First-principles data

With DFT-r2SCAN, we obtain for monoclinic Hf3 N5 Ta1 [Cm, monoclinic] (wavelength: 633, thickness: 10) a polarised reflectance contrast ΔR at 633 nm of 43 points.